Simulation summary

1. Ba2PoMnO6 in Fm-3m: r2SCAN (remark: not the ground state) largest on-site spin moment 2.740 μ_B
2. TaTi₅(101̄0) slab in P6̄2m, hexagonal, film thickness 17.4 Å: r²SCAN-L (remark: doubtful: it includes the strain energy of another functional's geometry) surface formation energy 1.89 J m⁻²